* Mg3O8Ta2 in Cmce, orthorhombic, neutral vacant Ta site, Ta-rich: r²SCAN defect formation energy without geometry optimisation 18.40 eV, variation of the total magnetic moment 1 μB